baddeleyite (ZrO<sub>2</sub>), O-site N paired with O-site N (N<sub>O</sub>–N<sub>O</sub>), charge +1, spin 1/2, on the O site with 3 Zr at a mean 2.09 Å and the O site with 3 Zr at a mean 2.09 Å, about C1 symmetry, nucleus: Zr with 6 O at 2.04 to 2.30 Å and 1 N at 2.22 Å, 3.07 Å from the atom with the most spin / DD-PBE0 on HSE06 geometries (remark: the isotropic part lacks core polarization) / ⁹¹Zr anisotropic hyperfine coupling constant b (A∥ = a + 2b): -7.37 MHz